DFT results

Task: estimate the r2SCAN meta-GGA result for an O atom (bonded to 1 In, 1 Ga and 2 Zn; 3.64 Å from the defect) at interstitial H (charge +1; as a hydroxyl; nearest metals Ga at 2.3 Å, In at 2.5 Å, In at 2.8 Å, In at 3.1 Å and Zn at 3.2 Å) in a-InGaZnO$_4$ (cooling rate 3 K/ps) (remark: not checked against measurements; a learned potential made the glass; without the cell's charged background, about 0.2 eV higher per unit of positive charge; with the core hole its sign may differ).
Answer: initial-state O 1s binding energy relative to the average for oxygen in the defect-free film -0.09 eV and initial-state contribution to the O 1s binding energy shift, referenced to the same atom with no defect present 0.01 eV